SrCu3InSe4 (Ama2) | PBE0 | computed smallest direct gap 2.402 eV
Li8Zn (I4/mmm, no. 139) | PET-OMat-S (machine-learned potential) (remark: without LO-TO splitting) | top optical phonon 339 cm-1
Mn3SO8 (P2, no. 3) | GGA-PBEsol (remark: not the ground state) | density of states within about 0.4 eV of the Fermi level 0.406 states/eV per atom | spin polarisation near the Fermi level -7.78 % | largest spin moment on one atom 3.108 μB
tetragonal CsAuBr3 perovskite (I4/mmm, no. 139), under biaxial strain of -0.8% in the (001) plane | MACE-MPA-0+D3(BJ) (machine-learned potential) | energy relative to the unstrained cell 0.537 meV/atom | mean in-plane stress, positive in tension -0.328 GPa